With r2SCAN meta-GGA, we obtain for Nb$_2$Si (I4/mcm) a lattice constant a of 6.185 Å, a unit-cell parameter c of 5.113 Å, a theoretical density of 7.264 g cm⁻³, an average nearest-neighbor distance of 2.614 Å and a minimum atomic pair distance r$_{min}$ of 2.557 Å. Calculations on neutral $\mathrm{Va_{Si}}$ (site 5 of 6) in VMoPt$_4$Si$_6$ (Pm) (24-atom cell, from the pure elements) with DFT (PBEsol) yield a defect formation energy of 3.40 eV.